Computed values

According to GGA-PBEsol, monoclinic As1 In1 S1 (P21/m) (under uniaxial strain of +2.4% in the [100] direction) has an elastic strain energy of 2.208 meV atom⁻¹ and a σ (uniaxial, tension positive) of 1.328 GPa.
At the r²SCAN level, CaAl2Te4 (P4/nbm) (+1% biaxial strain in the (001) plane, other dimensions held) shows an elastic strain energy of 1.217 meV atom⁻¹ and an average in-plane normal stress (+ tensile, − compressive) of 0.597 GPa.
According to GGA-PBEsol, hexagonal Bi1 F1 Te1 (P63mc) ((0001) plane strained biaxially by +1%) has an elastic strain energy of 1.217 meV atom⁻¹ and an average in-plane normal stress (+ tensile, − compressive) of 0.720 GPa.
According to GGA-PBEsol, 2H-YCuO2 (P63/mmc) (+1.6% biaxial strain in the (10-10) plane) has an elastic strain energy of 5.860 meV atom⁻¹ and an average in-plane normal stress (+ tensile, − compressive) of 3.998 GPa.